1. Zr₃Al intermetallic in P6₃/mmc, no. 194, (0001)-oriented surface: r2SCAN work function φ 4.03 eV
2. La₅Sn₂Ge (lanthanum tin germanide) in Pbam, no. 55, (100)-oriented surface: r2SCAN+rVV10 work function φ 2.76 eV